Computed values

According to PET-OMat-S (machine-learned potential), ordered Hf1.5Ti1.5Ni2Zn (I4/mmm) (remark: doubtful: the cell and its end members may not have kept one structure) has a formation energy referenced to the P4/mmm phases of Ti3Ni2Zn and Hf3Ni2Zn of 8.842 meV/atom. At the PET-OMat-S (machine-learned potential) level, ordered Hf0.5Ti2.5Ni2Zn (I4/mmm) (remark: doubtful: the cell and its end members may not have kept one structure) shows a formation energy referenced to the P4/mmm phases of Ti3Ni2Zn and Hf3Ni2Zn of -4.368 meV/atom.